Relaxed structures from a DFT study of these cases:
- a regular Si-Si bond with added 2 Cl near the interface of SiO2 on Si(001) (model 2)
- a regular Si-Si bond near the interface of SiO2 on Si(001) (model 2)

They can include metastable forms and reference structures, such as a clean host or a free molecule. Learned potentials proposed many of the starting structures, and made any amorphous part.

A periodic cell (Cl2H6O84Si167), relaxed in r2SCAN:
259
Lattice="12.1738 0 0 0 12.1738 0 0.0833 -0.0539 29.9199" pbc="T T T"
H 12.135 8.186 0.053
Si 9.075 6.951 0.187
Si 7.03 10.752 0.531
O 7.858 7.935 0.646
Si 4.11 5.248 0.655
Si 0.933 0.411 0.819
O 8.612 5.577 0.909
O 3.857 6.798 1.045
H 3.531 1.236 1.098
Si 10.065 3.01 1.088
Si 11.168 7.758 1.079
O 2.043 11.424 1.139
Si 4.916 1.764 1.208
Si 0.028 4.098 1.218
Si 10.908 11.648 1.256
Si 7.319 8.842 1.923
O 2.983 9.1 1.879
Si 6.147 0.055 2.204
Si 8.734 4.596 2.217
Si 1.133 2.336 2.298
Si 4.736 3.76 2.361
Si 3.538 7.649 2.403
Si 2.511 10.564 2.449
Si 9.919 1.152 2.48
Si 12.053 6.071 2.455
Si 10.993 9.655 2.457
Si 6.738 4.275 3.522
Si 5.588 8 3.49
Si 7.925 0.663 3.63
Si 9.03 9.188 3.61
Si 4.352 11.497 3.606
Si 2.958 3.006 3.673
Si 1.794 6.676 3.695
Si 10.271 5.461 3.81
Si 0.633 10.223 3.822
Si 11.644 1.814 3.873
Si 6.128 6.128 4.883
Si 3.676 1.163 4.969
Si 7.303 2.481 4.982
Si 2.388 4.838 5.042
Si 9.635 7.35 5.034
Si 4.937 9.712 5.003
Si 8.488 10.993 5.008
Si 0.045 12.107 5.125
Si 10.964 3.659 5.152
Si 1.219 8.428 5.159
Si 5.483 1.831 6.345
Si 4.289 5.482 6.295
Si 1.892 0.564 6.412
Si 9.104 3.036 6.421
Si 7.854 6.701 6.394
Si 11.497 7.887 6.423
Si 3.101 9.091 6.392
Si 6.701 10.357 6.394
Si 10.328 11.543 6.397
Si 0.613 4.271 6.477
Si 6.095 0.008 7.729
Si 4.876 3.666 7.706
Si 3.675 7.268 7.737
Si 9.731 1.197 7.759
Si 1.245 2.399 7.764
Si 8.491 4.874 7.761
Si 12.137 6.089 7.809
Si 7.275 8.526 7.756
Si 10.931 9.729 7.769
Si 2.481 10.915 7.762
Si 7.914 0.584 9.11
Si 11.58 1.78 9.115
Si 3.061 3.053 9.104
Si 6.676 4.25 9.124
Si 10.316 5.455 9.146
Si 1.826 6.715 9.114
Si 5.463 7.907 9.121
Si 9.103 9.117 9.111
Si 0.614 10.334 9.1
Si 4.29 11.565 9.107
Si 3.674 1.212 10.458
Si 7.276 2.391 10.464
Si 10.943 3.6 10.467
Si 2.424 4.881 10.462
Si 6.082 6.096 10.483
Si 9.715 7.311 10.473
Si 1.213 8.538 10.492
Si 4.872 9.745 10.476
Si 8.528 10.94 10.481
Si 12.194 12.132 10.502
Si 1.868 0.604 11.835
Si 9.114 2.946 11.804
Si 0.59 4.258 11.811
Si 4.249 5.485 11.831
Si 7.911 6.714 11.842
Si 11.53 7.931 11.836
Si 3.034 9.192 11.842
Si 6.697 10.359 11.829
Si 5.465 1.792 11.861
Si 10.367 11.489 11.867
Si 1.25 2.444 13.149
Si 8.488 4.804 13.083
Si 12.058 6.077 13.147
Si 3.641 7.352 13.147
Si 9.718 1.121 13.199
Si 4.852 3.642 13.182
Si 7.344 8.582 13.201
Si 6.044 12.124 13.245
Si 10.981 9.693 13.32
Si 2.483 10.998 13.282
Si 11.597 1.785 14.438
Si 1.746 6.705 14.405
Si 6.714 4.225 14.486
Si 10.245 5.356 14.5
Si 5.494 7.956 14.481
Si 7.884 0.487 14.58
Si 3.041 3.061 14.557
Si 9.122 9.143 14.713
Si 0.656 10.414 14.662
Si 4.291 11.535 14.744
Si 7.423 2.414 15.813
Si 11.047 3.563 15.823
Si 2.45 4.997 15.786
Si 6.213 6.137 15.75
Si 9.206 7.034 15.817
Si 1.546 8.545 15.841
Si 12.167 0.126 15.98
Si 3.688 1.297 15.999
Si 4.942 9.605 16.095
Si 8.507 10.967 16.163
O 7.702 6.607 16.388
Si 4.201 6.014 17.041
Si 10.133 0.218 17.239
Si 5.619 2.043 17.209
Si 9.369 2.561 17.159
Si 0.595 4.506 17.174
Si 1.799 0.821 17.328
Si 3.403 8.263 17.335
Cl 12.095 8.569 17.38
Si 10.657 6.884 17.63
Si 6.749 10.025 17.565
O 11.574 5.599 17.652
O 5.485 3.455 18.006
H 2.151 11.816 18.163
O 6.085 0.954 18.317
Si 1.538 2.877 18.525
O 9.086 3.329 18.609
Si 4.279 4.357 18.659
O 3.098 3.247 18.846
O 3.108 8.672 18.899
Cl 1.774 5.884 19.042
O 10.143 9.928 19.023
Si 5.997 11.687 19.023
O 10.104 7.272 19.079
Si 10.55 11.479 19.347
O 6.216 7.102 19.548
Si 6.841 8.62 19.576
O 4.492 11.509 19.599
O 0.694 2.788 19.901
Si 9.85 8.629 19.941
O 12.092 11.62 19.864
O 4.795 4.895 20.096
Si 8.938 3.15 20.218
O 8.292 8.612 20.347
O 7.032 11.654 20.277
O 8.014 1.869 20.53
Si 2.953 8.381 20.504
H 5.927 9.363 20.462
O 9.636 11.968 20.599
Si 5.305 6.314 20.669
O 2.309 0.042 20.84
O 10.401 2.868 20.83
Si 8.17 0.342 21.026
O 8.253 4.421 20.965
O 4.023 7.258 21.022
O 1.414 8.143 20.959
Si 3.665 11.327 20.976
O 10.919 8.703 21.128
Si 11.953 2.7 21.214
O 3.345 9.773 21.227
Si 0.738 12.064 21.206
O 0.095 1.237 21.832
O 11.8 6.393 21.784
Si 12.21 7.953 21.776
O 6.268 5.913 21.924
O 4.572 11.807 22.22
O 0.119 3.828 22.302
Si 7.33 4.731 22.281
O 0.668 10.918 22.319
H 8.024 0.222 22.477
O 6.596 3.351 22.735
Si 12.033 5.285 22.925
O 0.128 8.601 23.271
O 8.235 5.194 23.552
Si 12.229 10.188 23.606
O 1.166 5.766 23.721
Si 4.594 0.029 23.779
O 4.943 1.596 23.833
O 10.717 10.742 23.801
O 10.805 5.319 23.962
Si 6.13 2.634 24.113
O 3.137 11.902 24.418
Si 9.429 4.788 24.578
O 5.71 11.402 24.615
O 9.568 3.175 24.708
O 7.351 1.838 24.838
O 8.211 10.657 24.779
O 5.594 6.38 24.946
O 6.329 8.891 24.949
O 0.957 10.505 24.92
O 3.251 5.179 25.015
Si 9.734 11.099 25.034
O 5.555 3.776 25.09
O 9.691 0.541 25.238
Si 1.667 5.383 25.19
Si 6.728 10.404 25.345
Si 8.859 1.919 25.436
Si 4.762 5.107 25.495
Si 2.395 10.978 25.508
O 0.978 3.963 25.608
Si 6.053 7.615 25.88
O 3.321 9.705 25.887
O 9.204 5.46 26.041
O 1.306 6.603 26.2
O 10.309 10.178 26.232
O 2.92 2.446 26.573
O 7.389 7.247 26.71
O 0.46 1.542 26.815
Si 1.382 2.899 26.769
O 4.875 7.92 26.945
O 2.177 11.756 26.906
O 8.8 2.246 27.017
O 6.668 10.547 26.977
O 4.747 5.175 27.113
H 3.631 2.666 27.183
Si 8.292 6.025 27.252
Si 3.738 9 27.293
O 12.027 8.492 27.488
Si 1.104 7.423 27.584
Si 11.14 9.866 27.571
Si 0.915 0.225 27.676
O 7.322 4.817 27.756
O 2.434 8.292 27.934
O 12.024 11.197 27.857
O 5.443 2.926 28.072
O 1.133 3.685 28.145
Si 5.787 4.518 28.146
O 5.504 0.302 28.261
O 4.415 10.063 28.326
Si 5.831 10.875 28.354
O 9.292 0.15 28.483
Si 8.89 1.721 28.526
O 9.169 6.592 28.499
O 0.925 6.275 28.733
O 10.017 9.781 28.764
Si 5.873 1.682 29.032
O 1.27 0.75 29.171
O 7.468 1.82 29.283
Si 1.315 4.782 29.294
O 9.89 2.642 29.399
O 5.502 5.129 29.608
Si 9.399 11.094 29.575
O 2.89 4.712 29.736

A periodic cell (Cl2H6O84Si167, charge -2), relaxed in r2SCAN:
259
Lattice="12.1738 0 0 0 12.1738 0 0.0833 -0.0539 29.9199" pbc="T T T"
H 12.127 8.178 0.042
Si 9.077 6.946 0.19
Si 7.034 10.751 0.532
O 7.86 7.929 0.644
Si 4.112 5.245 0.658
Si 0.939 0.409 0.819
O 8.614 5.566 0.899
O 3.858 6.796 1.042
H 3.533 1.234 1.097
Si 10.071 3.009 1.093
Si 11.171 7.753 1.08
O 2.049 11.42 1.131
Si 4.918 1.762 1.214
Si 0.033 4.096 1.221
Si 10.916 11.643 1.254
Si 7.325 8.84 1.926
O 2.991 9.1 1.866
Si 6.151 0.052 2.207
Si 8.742 4.596 2.221
Si 1.144 2.332 2.295
Si 4.742 3.76 2.363
Si 3.546 7.65 2.404
Si 2.518 10.562 2.447
Si 9.926 1.149 2.476
Si 12.065 6.07 2.456
Si 11 9.653 2.454
Si 6.746 4.276 3.522
Si 5.596 8.002 3.489
Si 7.934 0.661 3.629
Si 9.038 9.187 3.608
Si 4.355 11.495 3.608
Si 2.966 3.003 3.677
Si 1.806 6.677 3.698
Si 10.279 5.463 3.809
Si 0.642 10.22 3.822
Si 11.654 1.81 3.869
Si 6.136 6.13 4.881
Si 3.683 1.161 4.971
Si 7.311 2.479 4.979
Si 2.4 4.839 5.043
Si 9.648 7.351 5.036
Si 4.944 9.712 5.006
Si 8.497 10.991 5.009
Si 10.979 3.656 5.146
Si 0.054 12.104 5.126
Si 1.229 8.429 5.164
Si 5.492 1.831 6.346
Si 4.302 5.486 6.294
Si 1.9 0.56 6.415
Si 9.119 3.03 6.409
Si 7.865 6.702 6.391
Si 11.508 7.885 6.43
Si 3.11 9.091 6.4
Si 6.71 10.358 6.396
Si 10.337 11.539 6.4
Si 0.624 4.268 6.477
Si 6.099 0.009 7.734
Si 4.889 3.67 7.703
Si 8.515 4.868 7.747
Si 3.686 7.269 7.745
Si 9.736 1.195 7.756
Si 1.255 2.396 7.768
Si 12.153 6.086 7.813
Si 7.286 8.527 7.757
Si 10.942 9.728 7.778
Si 2.488 10.915 7.773
Si 7.918 0.586 9.112
Si 11.585 1.773 9.114
Si 3.076 3.053 9.1
Si 6.705 4.248 9.106
Si 10.329 5.454 9.144
Si 1.839 6.717 9.123
Si 5.476 7.912 9.126
Si 9.111 9.118 9.118
Si 0.625 10.332 9.114
Si 4.299 11.565 9.117
Si 3.679 1.221 10.454
Si 7.281 2.397 10.466
Si 10.957 3.595 10.461
Si 2.445 4.875 10.454
Si 6.121 6.084 10.453
Si 9.732 7.311 10.477
Si 1.232 8.537 10.507
Si 4.871 9.743 10.49
Si 8.53 10.943 10.487
Si 0.03 12.138 10.508
Si 1.887 0.598 11.835
Si 9.123 2.952 11.803
Si 0.602 4.262 11.801
Si 4.298 5.478 11.784
Si 7.924 6.718 11.839
Si 11.54 7.933 11.848
Si 6.702 10.358 11.842
Si 5.468 1.793 11.867
Si 3.046 9.186 11.873
Si 10.37 11.486 11.87
Si 1.257 2.449 13.139
Si 8.5 4.811 13.086
Si 12.078 6.071 13.147
Si 3.667 7.312 13.122
Si 9.719 1.125 13.201
Si 4.857 3.652 13.177
Si 7.352 8.576 13.213
Si 10.97 9.7 13.33
Si 2.461 10.979 13.315
Si 6.034 12.125 13.257
Si 11.599 1.805 14.436
Si 1.784 6.722 14.354
Si 6.72 4.236 14.486
Si 10.246 5.396 14.501
Si 5.49 7.953 14.477
Si 7.882 0.489 14.587
Si 3.036 3.089 14.56
Si 9.126 9.134 14.723
Si 0.63 10.404 14.677
Si 4.279 11.512 14.753
Si 2.003 8.703 15.498
Si 7.412 2.419 15.818
Si 11.025 3.589 15.811
Si 2.434 5.038 15.78
Si 6.233 6.149 15.755
Si 9.236 7.049 15.874
Si 12.156 0.132 15.967
Si 3.685 1.303 15.975
Si 4.911 9.58 16.101
Si 8.515 10.968 16.169
O 7.717 6.605 16.414
Si 4.2 6.023 17.035
Si 10.136 0.226 17.236
Si 5.596 2.052 17.21
Si 9.366 2.565 17.155
Si 0.554 4.542 17.153
Si 1.785 0.852 17.297
Si 3.375 8.264 17.352
Cl 12.056 8.583 17.514
Si 6.755 10.014 17.554
O 11.603 5.648 17.713
Si 10.737 6.994 17.671
O 5.462 3.457 18.021
H 2.133 11.87 18.168
O 6.053 0.949 18.314
Si 1.515 2.91 18.492
O 9.093 3.333 18.615
Si 4.244 4.369 18.66
O 3.084 3.223 18.838
O 3.077 8.643 18.932
Si 5.992 11.673 19.005
O 10.004 7.256 19.094
O 10.007 9.96 19.086
Cl 1.843 5.814 19.228
Si 10.506 11.485 19.354
O 6.189 7.103 19.566
Si 6.822 8.622 19.585
O 4.487 11.479 19.593
O 0.645 2.767 19.859
O 12.054 11.582 19.881
Si 9.788 8.614 19.952
O 4.794 4.882 20.105
Si 8.926 3.164 20.215
O 7.013 11.675 20.281
O 8.242 8.592 20.419
O 7.972 1.907 20.535
Si 2.93 8.35 20.523
H 5.891 9.366 20.457
O 9.626 12.046 20.608
Si 5.283 6.306 20.676
O 2.293 0.014 20.825
O 10.375 2.874 20.865
Si 8.143 0.377 21.017
O 8.249 4.44 20.97
O 1.396 8.141 21.016
Si 3.65 11.296 20.957
O 4.014 7.249 21.073
O 10.89 8.703 21.121
Si 11.94 2.694 21.189
O 3.329 9.752 21.247
Si 0.722 12.05 21.192
O 0.096 1.235 21.817
O 11.752 6.394 21.799
Si 12.169 7.954 21.777
O 6.247 5.906 21.942
O 4.549 11.799 22.208
O 0.13 3.822 22.279
Si 7.324 4.739 22.278
O 0.664 10.926 22.335
H 7.993 0.258 22.472
O 6.608 3.35 22.75
Si 12.026 5.27 22.908
O 0.075 8.601 23.282
O 8.232 5.203 23.555
Si 12.213 10.188 23.604
O 1.158 5.758 23.71
Si 4.579 0.022 23.759
O 4.935 1.589 23.822
O 10.709 10.763 23.808
O 10.814 5.279 23.972
Si 6.119 2.628 24.11
O 3.127 11.902 24.417
Si 9.422 4.783 24.573
O 5.694 11.396 24.605
O 9.539 3.168 24.713
O 8.198 10.654 24.774
O 7.324 1.829 24.862
O 6.319 8.887 24.948
O 0.947 10.492 24.924
O 3.243 5.193 25.016
O 5.596 6.372 24.954
Si 9.72 11.1 25.035
O 5.531 3.765 25.088
Si 1.657 5.385 25.179
O 9.669 0.538 25.259
Si 6.714 10.403 25.336
Si 8.836 1.916 25.448
Si 4.754 5.102 25.495
Si 2.386 10.972 25.499
O 0.98 3.962 25.609
Si 6.051 7.612 25.88
O 3.319 9.703 25.881
O 9.204 5.461 26.038
O 1.293 6.607 26.188
O 10.292 10.171 26.23
O 2.923 2.448 26.573
O 7.39 7.251 26.71
O 0.464 1.542 26.81
Si 1.384 2.9 26.77
O 4.872 7.918 26.945
O 2.174 11.75 26.901
O 8.788 2.251 27.027
O 6.658 10.548 26.969
O 4.738 5.167 27.113
H 3.635 2.663 27.186
Si 8.292 6.025 27.25
Si 3.735 9.001 27.288
O 12.021 8.492 27.483
Si 1.098 7.422 27.577
Si 11.131 9.866 27.566
Si 0.913 0.221 27.672
O 7.316 4.819 27.746
O 12.017 11.198 27.84
O 2.429 8.291 27.924
O 5.446 2.922 28.072
O 1.134 3.682 28.146
Si 5.783 4.516 28.145
O 5.506 0.302 28.259
O 4.413 10.064 28.32
Si 5.833 10.874 28.355
O 9.293 0.153 28.486
Si 8.89 1.723 28.534
O 9.168 6.59 28.497
O 0.925 6.27 28.721
O 10.013 9.783 28.761
Si 5.872 1.68 29.04
O 1.272 0.743 29.165
O 7.467 1.821 29.29
Si 1.315 4.78 29.297
O 9.892 2.647 29.399
O 5.502 5.131 29.604
Si 9.399 11.095 29.581
O 2.894 4.716 29.726

A periodic cell (Cl2H6O84Si167, charge +2), relaxed in HSE06:
259
Lattice="12.1738 0 0 0 12.1738 0 0.0833 -0.0539 29.9199" pbc="T T T"
H 12.122 8.159 0.078
Si 9.059 6.938 0.215
Si 7.037 10.74 0.544
Si 4.115 5.242 0.679
O 7.847 7.918 0.684
Si 0.936 0.396 0.84
O 8.609 5.566 0.943
Si 10.06 3 1.11
O 3.883 6.788 1.085
Si 11.152 7.743 1.102
H 3.533 1.222 1.165
Si 4.921 1.75 1.238
Si 0.018 4.091 1.244
O 2.048 11.421 1.177
Si 10.914 11.634 1.284
Si 7.315 8.839 1.944
O 2.984 9.09 1.912
Si 6.157 0.041 2.22
Si 8.736 4.585 2.243
Si 1.13 2.328 2.308
Si 4.743 3.75 2.38
Si 3.542 7.643 2.427
Si 9.924 1.141 2.499
Si 12.043 6.063 2.479
Si 10.992 9.641 2.478
Si 2.516 10.554 2.473
Si 6.739 4.267 3.541
Si 5.591 8.001 3.512
Si 7.929 0.656 3.643
Si 9.028 9.185 3.625
Si 4.361 11.489 3.619
Si 2.958 2.996 3.678
Si 1.789 6.669 3.707
Si 10.267 5.455 3.832
Si 0.631 10.213 3.837
Si 11.648 1.808 3.883
Si 6.13 6.125 4.892
Si 3.677 1.155 4.971
Si 7.304 2.472 4.991
Si 2.387 4.828 5.043
Si 9.632 7.349 5.044
Si 4.938 9.708 5.018
Si 8.488 10.99 5.019
Si 0.043 12.1 5.13
Si 10.966 3.65 5.16
Si 1.217 8.42 5.17
Si 5.481 1.824 6.344
Si 4.286 5.477 6.289
Si 1.892 0.558 6.41
Si 9.104 3.028 6.422
Si 7.853 6.701 6.401
Si 11.493 7.884 6.427
Si 3.097 9.089 6.394
Si 6.701 10.354 6.401
Si 10.328 11.539 6.4
Si 0.613 4.266 6.478
Si 6.087 0.005 7.728
Si 4.873 3.662 7.695
Si 3.669 7.263 7.725
Si 9.729 1.192 7.757
Si 1.244 2.393 7.757
Si 8.491 4.868 7.754
Si 12.135 6.084 7.804
Si 7.275 8.528 7.76
Si 10.931 9.729 7.769
Si 2.477 10.913 7.761
Si 7.909 0.576 9.1
Si 11.579 1.774 9.104
Si 3.06 3.048 9.091
Si 6.674 4.245 9.106
Si 10.312 5.453 9.136
Si 1.823 6.715 9.102
Si 5.451 7.909 9.103
Si 9.106 9.122 9.11
Si 0.613 10.334 9.096
Si 4.283 11.567 9.104
Si 7.259 2.381 10.441
Si 10.939 3.595 10.446
Si 2.426 4.878 10.439
Si 6.069 6.092 10.448
Si 3.666 1.218 10.452
Si 9.714 7.309 10.458
Si 1.212 8.535 10.48
Si 4.867 9.744 10.458
Si 8.526 10.946 10.483
Si 12.198 12.135 10.494
Si 1.863 0.613 11.834
Si 9.104 2.936 11.768
Si 0.587 4.256 11.78
Si 4.25 5.479 11.802
Si 7.888 6.731 11.799
Si 11.526 7.934 11.821
Si 3.03 9.197 11.822
Si 6.689 10.352 11.811
Si 5.46 1.787 11.852
Si 10.382 11.488 11.861
Si 8.419 4.792 12.998
Si 1.254 2.472 13.138
Si 12.075 6.07 13.113
Si 3.651 7.349 13.101
Si 9.688 1.126 13.182
Si 4.84 3.641 13.165
Si 7.335 8.579 13.184
Si 6.033 12.111 13.222
Si 10.983 9.691 13.312
Si 2.483 11.003 13.264
Si 11.608 1.796 14.444
Si 10.172 5.423 14.387
Si 1.764 6.721 14.361
Si 6.701 4.222 14.47
Si 5.482 7.95 14.46
Si 7.88 0.444 14.556
Si 3.045 3.058 14.564
Si 0.659 10.426 14.641
Si 9.115 9.146 14.689
Si 4.29 11.518 14.728
Si 10.545 3.482 15.612
Si 2.527 5.046 15.745
Si 6.218 6.141 15.729
Si 7.405 2.375 15.751
Si 9.169 7.04 15.777
Si 1.595 8.558 15.788
Si 12.151 0.125 15.986
Si 3.694 1.279 15.981
Si 4.956 9.599 16.081
Si 8.487 10.938 16.151
O 7.693 6.609 16.381
Si 4.243 6.034 17.038
Si 5.625 2.001 17.2
Cl 12.097 8.432 17.235
Si 10.126 0.135 17.253
Si 1.808 0.797 17.31
Si 9.266 2.427 17.252
O 11.59 5.396 17.27
Si 3.421 8.279 17.334
Si 0.963 4.794 17.494
Si 10.707 6.744 17.49
Si 6.747 10.001 17.565
O 5.503 3.42 17.984
H 2.144 11.819 18.181
O 6.116 0.919 18.293
Si 1.545 2.801 18.543
Si 4.337 4.34 18.641
O 8.992 3.231 18.651
O 3.079 3.319 18.796
O 3.085 8.612 18.903
O 10.321 7.108 18.994
O 10.252 9.803 18.954
Si 6.004 11.663 19.03
Cl 1.529 5.947 19.112
Si 10.579 11.36 19.343
O 6.21 7.059 19.496
Si 6.914 8.539 19.532
O 4.499 11.518 19.602
Si 9.977 8.474 19.843
O 12.109 11.578 19.846
O 0.742 2.764 19.929
O 4.792 4.882 20.083
O 8.41 8.407 20.174
Si 8.94 3.077 20.283
O 7.039 11.614 20.269
Si 3 8.383 20.53
H 6.103 9.303 20.498
O 8.09 1.77 20.649
O 9.633 11.807 20.571
Si 5.338 6.291 20.661
O 2.304 0.005 20.832
O 10.452 2.859 20.77
O 8.261 4.351 21.003
O 4.054 7.234 20.999
O 1.48 8.077 20.991
Si 3.684 11.335 20.992
Si 8.203 0.217 21.067
O 10.989 8.592 21.063
Si 11.976 2.666 21.235
O 3.399 9.77 21.22
Si 0.738 12.014 21.207
O 0.088 1.189 21.814
O 11.869 6.331 21.801
Si 0.084 7.893 21.8
O 6.306 5.892 21.895
O 4.574 11.825 22.227
O 0.128 3.781 22.327
Si 7.337 4.697 22.314
O 0.65 10.868 22.304
H 8.068 0.024 22.506
O 6.569 3.341 22.754
Si 12.047 5.237 22.97
O 0.127 8.573 23.268
O 8.239 5.164 23.573
Si 12.228 10.161 23.619
Si 4.607 0.013 23.803
O 1.172 5.718 23.763
O 10.722 10.712 23.819
O 4.947 1.579 23.862
O 10.794 5.291 23.962
Si 6.126 2.623 24.143
O 3.156 11.867 24.429
Si 9.43 4.769 24.612
O 5.738 11.375 24.597
O 9.574 3.159 24.741
O 7.362 1.835 24.84
O 8.223 10.623 24.809
O 0.979 10.48 24.903
O 5.579 6.367 24.958
O 6.332 8.87 24.97
O 5.555 3.766 25.109
O 3.247 5.154 25.055
Si 9.742 11.076 25.059
O 9.688 0.521 25.233
Si 1.669 5.358 25.242
Si 6.735 10.38 25.364
Si 8.864 1.898 25.458
Si 4.762 5.093 25.524
Si 2.401 10.958 25.523
O 0.969 3.949 25.661
Si 6.048 7.594 25.898
O 3.317 9.69 25.919
O 9.205 5.45 26.063
O 1.302 6.591 26.226
O 10.332 10.171 26.254
O 2.906 2.423 26.6
O 7.382 7.218 26.722
Si 1.375 2.88 26.815
O 0.446 1.532 26.861
O 2.16 11.75 26.902
O 8.799 2.207 27.037
O 4.873 7.904 26.959
O 6.652 10.546 26.988
O 4.762 5.162 27.136
H 3.618 2.623 27.213
Si 8.286 6.008 27.279
Si 3.739 8.979 27.319
O 12.032 8.48 27.517
Si 1.104 7.409 27.611
Si 11.147 9.852 27.6
Si 0.913 0.208 27.702
O 7.325 4.796 27.78
O 12.032 11.178 27.889
O 2.437 8.269 27.956
O 5.439 2.91 28.103
O 1.15 3.666 28.192
Si 5.791 4.499 28.171
O 5.484 0.282 28.294
O 4.421 10.035 28.352
Si 5.824 10.861 28.371
O 9.305 0.14 28.523
O 9.151 6.58 28.529
Si 8.885 1.702 28.552
O 0.919 6.261 28.756
O 10.021 9.772 28.787
Si 5.865 1.661 29.054
O 1.28 0.722 29.196
O 7.458 1.785 29.298
Si 1.313 4.777 29.326
O 9.868 2.636 29.429
O 5.498 5.11 29.629
Si 9.406 11.08 29.6
O 2.877 4.72 29.793
